Q: What does PET-OMat-S (machine-learned potential) give for Ga6AsP3Sb2 [P1]?
A: The shear modulus (Hill average) is 39.17 GPa, the Young's modulus (Hill average) is 96.34 GPa, the highest zone-centre vibration of the computed cell is 342.9 cm⁻¹ and the energy of mixing from Ga3As2Sb and Ga3P2Sb in the Imm2 structure is 1.756 meV/atom.